Calculated properties

intermetallic YFe₄Al₈ in I4/mmm by DFT-PBE -> largest local moment 1.45 μB, magnetic polarization J 0.00 T, modulus of the electron spin polarization P(EF) 0.0 %, E(lowest non-FM order) − E(FM) -3 meV per magnetic atom
Zr4Os3 in I4/mmm, no spin by DFT (r2SCAN) -> formation enthalpy -0.53 eV atom⁻¹
Ti4ON3 in Pm-3m by DFT-PBE -> formation enthalpy -1.87 eV atom⁻¹
cesium aluminum titanium oxide CsAlTi₂O₆ in P1̄ by r²SCAN+rVV10 -> V/N 13.8 Å^3/atom